Simulation summary

- K2BeCl4 (#11): r2SCAN+rVV10 shifted to the HSE06 gap threshold energy for direct absorption of 1 per micrometer 7.20 eV, calculated onset–gap separation (E_onset − E_gap) 0.21 eV, threshold energy for direct absorption of 10 per micrometer 7.97 eV, α_dir(589 nm) 0.00 per μm, limiting efficiency of a 0.5-micrometre-thick solar cell based on the direct absorption spectrum 0.0 %